{"compound": "an N dangling bond (backed by two Si and one Ga) near the interface of Si3N4 on the polar faces of GaN", "system": "1.3 Å into the amorphous Si3N4 from interface 1, the Ga face, (0001), of GaN against Si3N4, total charge 0, reaction: N-H + H′2 → N-H′ + HH′", "method": "r2SCAN+rVV10", "remark": "one path at one site in one model; an end point may not be fully relaxed; more than one step, with one saddle converged; the path dips below its end; not checked against measurements", "reverse reaction barrier [eV]": 1.17}